Calculated properties

Crystal & Space group & Functional & Result \\
\hline
KLaTe$_{2}$ & R-3m & r2SCAN+rVV10 shifted to the HSE06 gap & long-wavelength index of refraction 2.43; high-frequency dielectric constant ε$_{∞}$ 5.91; n(589 nm) 2.71; long-wavelength Δn 0.156; refractive-index anisotropy at 589 nm 0.253; absorption threshold for vertical transitions at α = 1 μm⁻¹ 2.81 eV \\
Cu(HSeO$_{3}$)$_{2}$·2H$_{2}$O & P2$_{1}$/c & r2SCAN+rVV10 & energy above the ground-state hull 0.0 meV per atom; E$_{coh}$ 3.68 eV/atom; mass density 3.46 g/cm³ \\
CaZn$_{2}$WN$_{4}$ & Pmn2$_{1}$ & r²SCAN & bulk elastic modulus 131 GPa \\
Zr$_{4}$Ru$_{5}$In & P4/mmm & r²SCAN & g(E$_{F}$) 0.22 per eV per atom \\
ordered Mg$_{0.5}$Cd$_{0.5}$Te & Pmn2$_{1}$ & r2SCAN+rVV10 & first-order pressure coefficient of the electronic gap 89.9 meV/GPa; calculated bandgap volume deformation potential α$_{V}$ -3.62 eV; calculated V(∂E$_{g}$^dir/∂V) -3.62 eV; bulk modulus of elasticity 40.3 GPa \\
Cs3NpSn2Te6 & C2/m & r2SCAN+rVV10 & occupied Sn 5s band centre relative to E$_{F}$ -5.81 eV; Sn 5p orbital occupancy per atom 1.9; Te 5s orbital occupancy per atom 1.8; occupied Te 5s band centre relative to E$_{F}$ -10.56 eV; Te 5p orbital occupancy per atom 4.6; occupied Te 5p band centre relative to E$_{F}$ -1.89 eV \\
K$_{6}$AuCl$_{5}$ & C2/m & r2SCAN+rVV10 & energy offset between the first and second valence bands 0.75 eV \\
TlCeI$_{4}$ & C2/m & r2SCAN+rVV10 shifted to the HSE06 gap & absorption threshold for vertical transitions at α = 1 μm⁻¹ 3.77 eV; calculated absorption onset relative to the band gap 1.13 eV; absorption threshold for vertical transitions at α = 10 μm⁻¹ 5.20 eV; direct absorption coefficient at 589 nm 0.00 per μm; photovoltaic efficiency limit of a 0.5 μm film from direct optical transitions 0.5 % \\
Tl$_{3}$F$_{4}$ & R-3m & r²SCAN & formation enthalpy -1.90 eV/atom \\
LaScSn6 & P4/mmm & r²SCAN & elastic stiffness constant C$_{11}$ 72.4 GPa; elastic stiffness constant C$_{12}$ 55.7 GPa; elastic stiffness constant C$_{13}$ 54.8 GPa; elastic stiffness constant C$_{33}$ 75.8 GPa; elastic stiffness constant C$_{44}$ 28.2 GPa; elastic stiffness constant C$_{66}$ 26.9 GPa \\
Ba3Be2[B4O9(OH)](BO3) & Cm & r²SCAN & energy offset between the first and second valence bands 0.62 eV \\
Y6SbAs2P3 & C2/m & r²SCAN & optical reflectivity R at 450 nm 34 %; optical reflectivity R at 550 nm 35 %; optical reflectivity R at 633 nm 36 %; optical reflectivity R at 650 nm 37 % \\